First-principles data

TASK predicts that C_i near SiO2/4H-SiC on the polar (0001) and (0001̄) faces (model 3) (4H-SiC(000-1)/a-SiO2, C face, interface 2, 5.0 Å into a-SiO2, with 1 O + 1 Si nearest neighbours in charge state +2 and 1 O + 2 Si in charge state -2) (remark: one site in one model; includes a wider rearrangement of the stack; the same calculation in HSE06 missed its lab check) has an effective correlation energy U (negative for negative-U behavior), charge state 0 of 3.73 eV.
TASK predicts that an O vacancy near the Al2O3/As-terminated In0.5Ga0.5As(001) interface (3.6 Å into the amorphous Al2O3 from interface 2, the lower As-terminated (001) face of In0.5Ga0.5As against Al2O3, at a site bonded to 3 Al) (remark: one site in one model; includes a wider rearrangement of the stack; not converged with the cell's size; a lower structure may be missing; the same calculation in HSE06 missed its lab check) has an effective correlation energy U (negative for negative-U behavior), charge state +1 of -1.43 eV.
HSE06 predicts that a vacancy on the Si site near the interface of the HfO2/SiO2 layers on Si(110) (in Si, 6.5 Å from interface 1 (upper Si(110) face in contact with SiO2), site coordinated by 4 Si) (remark: one site in one model; a nearby site is lower; a lower state of another sort isn't counted; a broken-symmetry spin state; this method missed its lab check) has an effective correlation energy U (negative for negative-U behavior), charge state +1 of 0.36 eV, an effective correlation energy U (negative for negative-U behavior), charge state 0 of 0.56 eV and an effective correlation energy U (negative for negative-U behavior), charge state -1 of 0.23 eV.
r²SCAN+rVV10 gives the O interstitial near the amorphous Al2O3/monolayer MoS2 interface (at a depth of 5.5 Å in amorphous Al2O3 from interface 1, bonded to 2 Al + 1 O for q = +1 and to 3 Al for q = -2) (remark: one site in one model; not converged with the cell's size; its depth differs with its charge; the same calculation in HSE06 missed its lab check) an effective correlation energy U (negative for negative-U behavior), charge state -1 of -0.15 eV.
TASK predicts that an Al vacancy near the interface of Si3N4 on the polar faces of Al0.25Ga0.75N (3.9 Å into the Al0.25Ga0.75N from interface 2, the N face, (000-1), of Al0.25Ga0.75N against Si3N4, at a site bonded to 4 N) (remark: one site in one model; the defect moves or rebonds away from this site; the same calculation in HSE06 missed its lab check) has an effective correlation energy U (negative for negative-U behavior), charge state +2 of -0.67 eV and an effective correlation energy U (negative for negative-U behavior), charge state +1 of 0.62 eV.